Simulation summary

| crystal | case | method | ionization potential [eV] |
|---|---|---|---|
| AsP | Ge at the As position (Ge_As) in a sheet, 6.25% Ge | DFT-PBEsol | 5.3 |